We ran r2SCAN+rVV10 on a vacuum-separated ZrO₂ (111) slab containing 6 cation planes and constructed from the non-centrosymmetric orthorhombic structure (space group Pca2_1) (polar axis c, with 1 × (OH⁻ added on the positive face and H⁺ added on the negative face), doped with 1 Si for Zr per 46 Å² cell, dopants in the outermost cation layer at the polarization's negative face) (remark: this method missed its lab check; includes a lasting rearrangement of the host) and found that its segregation energy from the film's middle (negative if favorable) is -1.385 eV per Si.